Computed values

compound  system  functional  remark  core-level Hf 4f7/2 binding-energy shift (relative to Hf bonded to 4 N in gaseous Hf(NMe2)4) [eV]
hydroxylated monoclinic HfO2(-111), with 2.3 terminal OH and 2.3 bridging OH per nm²  Hf atom (in C6H17HfN3; bonded to 3 N and C, and to 2 O of the surface) of the adsorbed product of the step O-Hf(NMe2)3* + O → O-Hf(NMe2)2(NMeCH2)* + OH (earlier: Hf(NMe2)4 binds at O-H and loses NMe2 as HNMe2), coverage 0.76 per nm²  HSE06 ΔSCF on r2SCAN+rVV10 geometries  not checked against measurements; the product may have lower forms; less sure for a transition metal in a compound  0.38